Calculated properties

formula  symmetry  case  method  remark  ΔE_sub [eV]
Na3AuS2  R-3c, No. 167  nickel at the gold position, 1-in-4 replacement  DFT-PBEsol  -  1.07
HfZrSnSe6  P3m1, No. 156  arsenic at the selenium position (site 1 of 6), 1-in-24 replacement  PBE+D3(BJ)  -  1.50
MnTe  P-3m1, No. 164  iron at the manganese position, -3% biaxial strain in the (0001) plane, 1/18 doping  PET-OMat-S (machine-learned potential)  -  0.47
Si2GeSn  P3m1, No. 156  antimony at the tin position, 1-in-9 replacement  DFT-PBE  -  0.37
Ga3AlAs4  P-42m, No. 111  iron at the gallium position (site 2 of 2), -1.2% biaxial strain in the (001) plane, 1/12 doping  MS2  doubtful: it includes the strain energy of another functional's geometry  1.85
AgInSSe  R3m, No. 160  arsenic at the sulfur position, 1-in-7 replacement  SevenNet-l3i5 (machine-learned potential)  -  0.92
Ga4Al4P3As5  Pm, No. 6  silicon at the phosphorus position (next to 2 Al and 2 Ga), 1-in-6 replacement  MACE-MPA-0 (machine-learned potential)  -  1.66
TaSnS4  -  yttrium at the tantalum position in a sheet, 1-in-6 replacement  DFT-r2SCAN  doubtful  -2.70
β-Si3N4  P63/m  S substituting for N (site 1 of 2), 1 in 16  DFT-PBEsol  doubtful: it includes the strain energy of another functional's geometry  4.92
TaNbO5  Pm, No. 6  ruthenium at the tantalum position, +2.4% biaxial strain in the (001) plane (indexed on the ordered cell), 1 in 4  DFT-PBE  doubtful: it includes the strain energy of another functional's geometry  7.83
NaTlO2  R-3m, No. 166  chlorine at the oxygen position, 1-in-14 replacement  LAK  doubtful: it includes the strain energy of another functional's geometry  1.02
Ta3NbS8  -  Se substituting for S (next to 1 Nb and 2 Ta) in a sheet, 1 in 24  DFT-PBEsol  -  0.42
CaBe2Ge2  Cmme, No. 67  gallium at the germanium position (5-fold site), 1-in-12 replacement  PBE+D3(BJ)  doubtful: it includes the strain energy of another functional's geometry  0.57
ZrGeO4  F222, No. 22  arsenic at the oxygen position (3-fold site), +1.5% biaxial strain in the (110) plane (indexed on the ordered cell), 1 in 20  DFT (LDA)  -  7.37
Si3Ge2Sn  P3m1  In substituting for Sn, 1 in 4  DFT-PBEsol  -  0.20
NbSi4C5  Cm  B substituting for C (next to 4 Si), 1 in 25  PET-MAD-S 1.6 (machine-learned potential)  -  1.25
Ga3AsSb2  P3m1, No. 156  cadmium at the gallium position (next to 1 As and 3 Sb), 1-in-12 replacement  revPBE  doubtful: it includes the strain energy of another functional's geometry  0.82
LaYAl2O6  R32, No. 155  lead at the aluminum position, 1-in-8 replacement  DFT (LDA)  -  9.34
tetragonal AgInSe2  -  cadmium at the indium position, 1-in-8 replacement  DFT (LDA)  doubtful: it includes the strain energy of another functional's geometry  0.69
MoSTe  P-3m1, No. 164  arsenic at the sulfur position, -0.8% biaxial strain in the (0001) plane (indexed on the ordered cell), 1 in 8  DFT-r2SCAN  doubtful: it includes the strain energy of another functional's geometry  1.66
TiMoS2Te2  P-6m2  P substituting for Te, 1 in 8  PET-OMat-S (machine-learned potential)  doubtful: it includes the strain energy of another functional's geometry  0.36
Ga2SeS  P-6m2, No. 187  silicon at the gallium position (next to 1 Ga and 3 S), 1-in-16 replacement  PBE+D3(BJ)  -  1.67
SnSi4C5  I-4m2, No. 119  phosphorus at the carbon position (site 1 of 3), 1-in-25 replacement  DFT-PBEsol  doubtful: it includes the strain energy of another functional's geometry  1.28
Ge3Si2C  Cm, No. 8  bismuth at the germanium position (next to 1 C), 1-in-18 replacement  DFT-PBEsol  -  1.68
L12 Ag3In  -  magnesium at the silver position, 1-in-24 replacement  PET-OMAD-S (machine-learned potential)  -  -0.44
Hf2ZrTiN4  P2/m, No. 10  niobium at the titanium position, 1-in-4 replacement  DFT-PBEsol  doubtful: it includes the strain energy of another functional's geometry  1.19
Mg3GaAlO6  R3m, No. 160  fluorine at the oxygen position (site 4 of 6), 1-in-24 replacement  DFT-PBE  -  1.83
WSeTe  P63mc  P substituting for Se, 1 in 8  PBE+D3(BJ)  -  0.94
1T-PtTe2  -  iodine at the tellurium position, 1-in-18 replacement  PBE+D3(BJ)  -  0.34
SnMoS4  P-6m2, No. 187  tantalum at the molybdenum position, 1-in-4 replacement  PET-OMAD-S+D3(BJ) (machine-learned potential)  -  -1.09
SnGeSSe  Pm, No. 6  gallium at the germanium position (next to 3 S), 1-in-8 replacement  r2SCAN+rVV10  -  0.17
YC2  Immm  Ti substituting for Y, under +1% of biaxial strain in the (100) plane, 1 in 8  DFT-PBE  -  1.99